Computed values

Crystal  System  Functional  Remark  Result
gas-phase reaction Mo(N(CH3)2)4 + cyclo[CH2SiH2CH2SiH2] → Mo(CH2SiH2CH2SiH2N(CH3)2)(N(CH3)2)3  second reactant: a molecular model of a carbosilane ring of two Si; surface modeled: a low-k organosilicate  ωB97M-V//ωB97X-D3(BJ)  another of the model's groups binds in the highest saddle, which may lie too low  Eckart tunneling factor at the highest transition state (100 °C) 1; Eckart tunneling factor at the highest transition state (200 °C) 1; Eckart tunneling factor at the highest transition state (300 °C) 1; Eckart tunneling factor at the highest transition state (400 °C) 1
the gas-phase ligand exchange GaF3 + AlH3 → GaHF2 + AlH2F  -  ωB97M-V//ωB97X-D3(BJ)  -  Eckart tunneling factor at the highest transition state (100 °C) 1; Eckart tunneling factor at the highest transition state (200 °C) 1; Eckart tunneling factor at the highest transition state (300 °C) 1; Eckart tunneling factor at the highest transition state (400 °C) 1
metathesis reaction Al(C2H5)3 + AlH3 → AlH(C2H5)2 + AlH2(C2H5) in the gas phase  -  ωB97M-V//ωB97X-D3(BJ)  -  Eckart tunneling factor at the highest transition state (100 °C) 1; Eckart tunneling factor at the highest transition state (200 °C) 1; Eckart tunneling factor at the highest transition state (300 °C) 1; Eckart tunneling factor at the highest transition state (400 °C) 1
the gas-phase abstraction SiH(N(CH3)2)3 + OH → Si(N(CH3)2)3 + H2O  -  ωB97M-V//ωB97X-D3(BJ)  -  Eckart tunneling factor at the highest transition state (100 °C) 1; Eckart tunneling factor at the highest transition state (200 °C) 1; Eckart tunneling factor at the highest transition state (300 °C) 1; Eckart tunneling factor at the highest transition state (400 °C) 1
silyl-transfer reaction Ni(CH2CHCH2)2 + Si2H6 → Ni(CH2CHCH2)(SiH3) + SiH3CH2CHCH2 in the gas phase  -  ωB97M-V//ωB97X-D3(BJ)  -  Eckart tunneling factor at the highest transition state (100 °C) 1; Eckart tunneling factor at the highest transition state (200 °C) 1; Eckart tunneling factor at the highest transition state (300 °C) 1; Eckart tunneling factor at the highest transition state (400 °C) 1
gas-phase silylation Ta((CH3)3CN)(N(CH3)2)3 + SiH4 → Ta((CH3)3CN)(N(CH3)2)2(SiH3) + HN(CH3)2  -  ωB97M-V//ωB97X-D3(BJ)  -  Eckart tunneling factor at the highest transition state (100 °C) 1.6; Eckart tunneling factor at the highest transition state (200 °C) 1.3; Eckart tunneling factor at the highest transition state (300 °C) 1.2; Eckart tunneling factor at the highest transition state (400 °C) 1.2
gas-phase oxidative addition Ir(MeCp) + NH3 → IrH(MeCp)(NH2)  -  ωB97M-V//ωB97X-D3(BJ)  -  Eckart tunneling factor at the highest transition state (100 °C, triplet path) 1; Eckart tunneling factor at the highest transition state (200 °C, triplet path) 1; Eckart tunneling factor at the highest transition state (300 °C, triplet path) 1; Eckart tunneling factor at the highest transition state (400 °C, triplet path) 1
homogeneous gas reaction MoO2I2 + SiCl3 → MoO2I + SiCl3I (abstraction route)  -  ωB97M-V//ωB97X-D3(BJ)  -  Eckart tunneling factor at the highest transition state (100 °C) 1; Eckart tunneling factor at the highest transition state (200 °C) 1; Eckart tunneling factor at the highest transition state (300 °C) 1; Eckart tunneling factor at the highest transition state (400 °C) 1